[PBEsol] monoclinic In₅Sn₂(001) slab [C2/m, #12], 22.1 Å thick: surface energy = 0.5 J/m²
[r2SCAN] tetragonal NbPt₂(110) slab [I4/mmm, #139], 4.8 Å thick: mean distance to the nearest neighbour = 2.615 Å, distance between the film's outermost nuclei = 2.265 Å, shortest distance between two atoms = 2.615 Å